Simulation summary

* Ti2SiCrC4 (P3m1): PBEsol+DMFT largest lasting moment of a d shell in the paramagnet 1.201 μB, largest instantaneous moment of a d shell 2.151 μB
* rhombohedral BrF<sub>2</sub>Na (R-3m), ε<sub>biax</sub> = -1.2% in the (0001) plane: rSCAN energy relative to the unstrained cell 1.032 meV/atom, mean in-plane stress, positive in tension -0.567 GPa
* triclinic Br<sub>4</sub>C<sub>4</sub>S<sub>3</sub> (P-1), at a pressure of 1 GPa: GLLB-SC theoretical smallest direct gap 2.769 eV
* monoclinic AuP<sub>2</sub>Si<sub>4</sub> (C2/m): r2SCAN+SOC density of states within about 0.2 eV of the Fermi level 0.256 states/eV per atom
* 2H-niobium disulfide, +1% [11-20] uniaxial strain: optB88-vdW volume 19.5 Å³ per atom
* trigonal Mo<sub>3</sub>NbSe<sub>7</sub>Te (P3m1), ε<sub>biax</sub> = +1% in the (0001) plane: HSE06+D3(BJ) (remark: doubtful: the average over energy may be far from the value at the Fermi level itself, and can even change the other way) density of states within about 0.4 eV of the Fermi level 0.190 states/eV per atom
* Hf6GeAs2 (P-62m), P-62m order with 42% unlike pairs: r2SCAN meta-GGA theoretical band gap 0.00 eV
* tetragonal CuGaMn<sub>2</sub>N (P4/mmm): PET-OMat-S (machine-learned potential) (remark: not the ground state) elastic constant C44 50.96 GPa, Poisson's ratio (Hill average) 0.306, longitudinal speed of sound in a polycrystal 5.581 km/s, transverse speed of sound in a polycrystal 2.948 km/s, elastic Debye temperature 436.4 K
* orthorhombic DyNiRu (Imma), ε<sub>biax</sub> = -3.6% in the (100) plane: DFT (PBEsol) lattice constant a 5.214 Å, lattice constant b 4.902 Å, lattice constant c 7.176 Å, density 11.67 g/cm³, mean distance to the nearest neighbour 2.634 Å, shortest distance from Ni to its first shell of neighbours 2.451 Å
* tetragonal AuHgY<sub>4</sub> (P4/mmm): r2SCAN meta-GGA bulk modulus 58 GPa
* trigonal Ag<sub>2</sub>In<sub>2</sub>MgSr (P-3m1): HSE06 hybrid DFT volume 25.3 Å³ per atom
* trigonal F<sub>2</sub>O<sub>3</sub>S<sub>2</sub>Si (P3<sub>1</sub>21): rev-vdW-DF2 hole mass (harmonic mean over directions) 3.131 m_e
* tetragonal ZnTe (zinc telluride) (P4<sub>2</sub>/mnm), +4.5% shear deformation between [110] and [001]: mTASK onset of strong absorption (10 per μm) 3.515 eV, reflectance at 589 nm 19.64 %, refractive index at 589 nm 2.592, extinction coefficient at 589 nm 0.000, refractive index at 193 nm 2.402, extinction coefficient at 193 nm 1.620 [expt.: unstrained ZnTe (zincblende, F-43m): refractive index 2.8 (at 1030 nm)]
* cubic PbPd<sub>7</sub> (Fm-3m), at a pressure of 2 GPa: GFN1-xTB (tight binding) volume 16.2 Å³ per atom
* tetragonal CuInMg<sub>2</sub>S<sub>4</sub> (I-42m): DFT (PBEsol) volume 21.6 Å³ per atom
* La6As2SbBi3 (C2/m), +1% biaxial strain in the (010) plane: r2SCAN meta-GGA volume 34.5 Å³ per atom